Within HSE06, a near-interface N-Al3 dangling bond for Al2O3 on Al0.25Ga0.75N(0001) (1.3 Å inside Al0.25Ga0.75N from interface 2, Al2O3/Al0.25Ga0.75N on the (000-1) N face) (remark: one site in one model; this method failed its lab check on Si and SiC) is found to have an E(+1/0) − E_V, with E_V of Al0.25Ga0.75N of 0.66 eV, a distance below the Al0.25Ga0.75N CBM of the Fermi level at which charge states +1 and 0 have equal formation energy of 3.05 eV, a thermodynamic charge-state transition energy (+1/0) measured from the valence band top of amorphous Al2O3 of 1.70 eV, a trap depth below the conduction band of amorphous Al2O3, +1/0 transition of 3.74 eV, an E(0/-1) − E_V, with E_V of Al0.25Ga0.75N of 1.50 eV and a distance below the Al0.25Ga0.75N CBM of the Fermi level at which charge states 0 and -1 have equal formation energy of 2.21 eV.

Within HISS, the H interstitial at Si3N4/polar Al0.25Ga0.75N interfaces (interface 2: Si3N4 on N-face Al0.25Ga0.75N(000-1), distance into amorphous Si3N4: 5.4 Å, coordination at charge +1: 1 N, at charge -1: 1 Si) (remark: one site in one model; a metastable level in HSE06; includes a wider rearrangement of the stack; not converged with the cell's size; the same calculation in HSE06 missed its lab check) is found to have an E(0/-1) − E_V, with E_V of Al0.25Ga0.75N of 2.63 eV.